First-principles data

amorphous ternary oxide containing indium and gallium in a mole ratio of 1 to 2, O atom (bonded to 2 In and 2 Ga; 3.11 Å from the defect) at an O vacancy holding two H (charge 0; as two H on metals; the missing O was bonded to 2 In and 1 Ga; nearest metals Ga at 1.9 Å, Ga at 2.7 Å, In at 2.9 Å, Ga at 3.2 Å and In at 3.3 Å); r2SCAN (remark: not checked against measurements; a learned potential made the glass; with the core hole its sign may differ); initial-state O 1s binding-energy shift (relative to its element's mean in the defect-free film) -0.29 eV; initial-state O 1s binding-energy shift (relative to the same atom without the defect) -0.26 eV